First-principles data

## reaction Ru(chd)(CO)3(g) + O3(g) → Ru(s) + C6H6(g) + 3 CO2(g) + H2(g), chd: 1,3-cyclohexadiene
ωB97M-V with measured sublimation enthalpies results
remark: this method missed its lab check
Δ_rH(298 K): -9.53 eV

## reaction MoO2Br2(g) + 3/2 Si2Cl6(g) + 13/2 H2(g) → MoSi2(s) + SiBr2(g) + 9 HCl(g) + 2 H2O(g)
ωB97M-V with measured sublimation enthalpies and rev-vdW-DF2's formation energy of the solid results
remark: this method missed its lab check
Δ_rH(298 K): 4.09 eV

## reaction Mo(CH2CHCH2)Cp(CO)2(g) + 14/3 O3(g) → Mo(s) + 6 CO2(g) + 4 CO(g) + 5 H2(g)
CCSD(T) with measured sublimation enthalpies results
Δ_rH(298 K): -34.77 eV

## reaction Pt(CH3)2(cod)(g) + 10 HCOOH(g) → Pt(s) + 20 CO(g) + 19 H2(g), cod: 1,5-cyclooctadiene
ωB97M(2) with measured sublimation enthalpies results
remark: the same calculation in ωB97M-V missed its lab check
Δ_rH(298 K): 15.48 eV

## TiSi2(s) growth from the gas-phase reactants TiF4 + 4 SiCl4 + 8 H2 with 2 SiF2 and 16 HCl as gaseous by-products
ωB97M(2) with measured sublimation enthalpies and rev-vdW-DF2's formation energy of the solid results
remark: the same calculation in ωB97M-V missed its lab check
Δ_rH(298 K): 13.37 eV

## reaction WH2Cp2(g) + 5 N2H4(g) → W(s) + 10 HCN(g) + 11 H2(g)
ωB97M-V with measured sublimation enthalpies results
remark: this method missed its lab check
Δ_rH(298 K): 7.05 eV

## reaction Ti(N(CH3)2)3Cp(g) + SiH4(g) → TiSi(s) + 3 CH3NCH2(g) + 5/2 C2H4(g) + H2(g)
ωB97M-V with measured sublimation enthalpies and rev-vdW-DF2's formation energy of the solid results
remark: this method missed its lab check
Δ_rH(298 K): 3.04 eV